Calculated properties

* the reaction SiH2I2* → SiH2I* + I* on Si-terminated NbSi2(10-12) precovered with 16.3 F per nm², 1.53 nm² cell: RPBE//rev-vdW-DF2 (remark: the surface itself rearranges; it may split as it lands; the layer has a lower arrangement that the search missed; the layer rearranges into a higher form than its reference, and a lower one may exist; may include a further rebuilding of the surface; only an estimate, as no saddle converged; the reactant is unbound in this method, so this means little) E_TS − E_IS, with the adsorbed reactant as initial state 2.86 eV